DFT results

r2SCAN meta-GGA predicts that the asymmetric 52.2° grain boundary (3 -4 0)/(2 -11 10) (Σ75) in bcc Nb (remark: not checked against measurements; may depend on the cell's size) has a grain boundary energy of 1 J/m².

HSE06 hybrid DFT gives an O vacancy near the interface of amorphous HfO2 on amorphous InGaZnO4 (0.0 Å into the amorphous HfO2 from interface 1, at a site bonded to 2 Hf + 1 In + 1 Zn) (remark: one site in one model; one charge is only metastable; includes a wider rearrangement of the stack; not converged with the cell's size; this method missed its lab check; includes rebonding) a vertical level above valence band of amorphous InGaZnO4 (charge 0 to +1) of 1.33 eV, a relaxation energy after the vertical transition (charge 0 to +1) of 1.36 eV and a mass-weighted displacement ΔQ between the charge states (+1/0) of 9.8 amu^½ Å.